Simulation summary

WC run on LaScOTe2 [P4/nmm] finished: density of states within about 0.2 eV of the Fermi level = 0.255 states/eV per atom
DFT (r2SCAN) run on Na2Hg2GeSn [P-6m2] finished: density of states within about 0.2 eV of the Fermi level = 0.295 states/eV per atom
LAK run on Ti₄HfC₄P [I4/mmm], lattice parameters set to HfZr₄C₄P values finished: density of states within about 0.2 eV of the Fermi level = 0.214 states/eV per atom
DFT (r2SCAN) run on TiBr₂Cl [Ama2] finished: density of states within about 0.2 eV of the Fermi level = 0.343 states/eV per atom, largest spin moment on one atom = 0.004 μB